## single W interstitial in the interior of a freestanding, 2% biaxially tensile-strained 2H-WS2 monolayer
HSE06 results
most stable charge with Fermi level in mid gap: 0.00 e
highest stable charge: 1 e
lowest stable charge: 0.00 e

## Br substitutional at the S site of freestanding single-layer 1T-HfS2
HSE06 results
most stable charge with Fermi level in mid gap: 1 e
highest stable charge: 1 e
lowest stable charge: 0.00 e